1. diamond cubic Si (Fd-3m), (001) surface, 8.2 Å film, hydrogen-capped: HSE06@PBE ionization potential 5.52 eV
2. ZrSnSe4 (P2/m), I substituting for Se (next to 2 Sn and 1 Zr), 1 in 16: PBE density of states within about 0.4 eV of the Fermi level 0.207 states/eV per atom
3. orthorhombic MoTa<sub>2</sub>TiSi<sub>8</sub> (Pmm2): PET-MAD-S 1.6 (machine-learned potential) shear modulus (Hill average) 68.63 GPa, Young's modulus (Hill average) 178.9 GPa
4. Ge3Si4 (Cm), neutral Si-on-Ge antisite (site 3 of 6), 42-atom cell, Si-rich: LDA formation energy 0.01 eV
5. SnSi5C6 (Cm): PBEsol calculated band gap 0.97 eV
6. Ru2PSb (Pmn21), (100) surface, 9.4 Å film: r2SCAN work function 4.80 eV
7. Al2InGaP3As (Cm), Mg substituting for Al (next to 2 As and 2 P), 1 in 12: PBE+D4 (remark: doubtful: it includes the strain energy of another functional's geometry) substitution energy 0.98 eV
8. trigonal tungsten mononitride (P3m1), neutral interstitial H, N-rich case, periodic cell with 36 atoms: LDA (remark: doubtful: it includes the strain energy of another functional's geometry) formation energy -0.56 eV
9. monoclinic ordered Hf<sub>0.5</sub>Zr<sub>0.5</sub>S<sub>2</sub> (P2/m), 2D sheet, 2-layer: GLLB-SC hole mass (harmonic mean over directions) 0.314 m_e
10. trigonal Ta<sub>2</sub>ZrC<sub>3</sub> (P-3m1), (10-10)-oriented surface, slab thickness = 8.3 Å: vdW-DF-cx (remark: doubtful: it includes the strain energy of another functional's geometry) surface energy 4.21 J/m²
11. rhombohedral Ta<sub>2</sub>CAl (R-3m), (11-20)-oriented surface, slab thickness = 4.6 Å: MS2 (remark: doubtful: it includes the strain energy of another functional's geometry) surface energy 2.76 J/m²
12. rhombohedral ordered Hf<sub>0.5</sub>Zr<sub>0.5</sub>Se<sub>2</sub> (R-3m), (11-20)-oriented surface, slab thickness = 7.4 Å: PBE density of states within about 0.2 eV of the Fermi level 0.253 states/eV per atom
13. FeSi2 (P4/mmm), neutral B interstitial, 24-atom cell: PBE density of states within about 0.4 eV of the Fermi level 0.440 states/eV per atom, spin polarisation near the Fermi level 9.19 %, largest spin moment on one atom 0.205 μB
14. triclinic ZrHf<sub>3</sub>O<sub>4</sub>S<sub>2</sub>Te<sub>2</sub> (P1): LDA hole mass (harmonic mean over directions) 0.550 m_e, energy of mixing from Zr2O2STe and Hf2O2STe in the P21 structure -0.108 meV/atom
15. α-tin selenide (Pnma): HSE06@PBE calculated band gap 0.98 eV [experiment: band gap 0.9 eV (Pnma, indirect)]
16. SnSiO4 (Cmmm), F substituting for O (4-fold site), 1 in 16: PBEsol lattice constant a 6.154 Å, lattice constant b 6.639 Å, lattice constant c 3.108 Å, mean distance from the doped site to its 4 nearest neighbours 2.201 Å, change in volume per atom 6.232 %
17. monoclinic ordered Sn<sub>0.25</sub>Ge<sub>0.125</sub>Si<sub>0.625</sub> (Cm), neutral missing Sn atom (next to 1 Ge, 2 Si and 1 Sn), 32-site supercell: PBE mean outward shift of the defect site's first shell of neighbours -0.502 Å, largest shift of a host atom 1.198 Å
18. monoclinic In<sub>3</sub>Se<sub>2</sub>S (Cm), 2D sheet, 2-layer: PBE+D4 ionization potential 5.77 eV
19. rhombohedral ordered ZnS<sub>0.5</sub>Se<sub>0.5</sub> (R3m): PBE (remark: doubtful: it includes the strain energy of another functional's geometry) formation energy -0.73 eV per atom
20. orthorhombic In<sub>4</sub>AuPdSb<sub>4</sub> (C222), (0 1 0)-oriented surface, slab thickness = 17.7 Å: PBEsol mean distance to the nearest neighbour 2.792 Å, distance between the film's outermost nuclei 15.01 Å, shortest distance between two atoms 2.716 Å
21. cubic Fe<sub>4</sub>LaSb<sub>12</sub> (Im-3), Si substituting for Sb, 8.33% Si-doped: PBE lattice constant a 9.122 Å, mean distance from the doped site to its 2 nearest neighbours 2.335 Å, change in volume per atom -2.199 %
22. monoclinic ordered Ba<sub>0.5</sub>Ca<sub>0.5</sub>Sb<sub>2</sub> (Pm), Ge substituting for Sb (site 4 of 4), 1 out of 16: PW91 (remark: doubtful: it includes the strain energy of another functional's geometry) substitution energy 0.19 eV
23. α-lithium antimonide, (0001)-oriented surface, slab thickness = 8.3 Å: PBE0@PBE ionization potential 3.84 eV [experiment: Li3Sb (α, Na3As type, P63/mmc): ionisation energy 3.9 eV (photoemissive threshold)]
24. 1T-SnSSe, 2D sheet, 4-layer: HSE06@PBE (remark: doubtful) ionization potential 5.91 eV